bare amorphous Al2O3, surface Al atom (bonded to 5 O; 2.4 Å below the adsorbate-free surface's top heavy atom) beside reacted BCl3 (split into BCl2 (on Al and O) and Cl (on Al)), coverage 0.90 per nm² by HSE06 ΔSCF on r2SCAN+rVV10 geometries (remark: its lab check passed, but had no case like this; one small patch, and a learned potential made the glass; its calibration, in a metal, may not carry over; other products may be lower) → Al 2p3/2 core-level binding energy (CLBE, from the surface's pre-adsorption vacuum level, aligned to one measured peak) 80.02 eV